ordered Mg0.25Zn0.75Se (P-43m), germanium-for-selenium substitution, ordered alloy by r2SCAN meta-GGA (remark: the spin is unsure; this charge state isn't settled) → local magnetic moment on the Ge atom in charge state +1, within its PAW sphere 0.26 Bohr magnetons, local magnetic moment on the Ge atom in charge state -1, within its PAW sphere 0.28 Bohr magnetons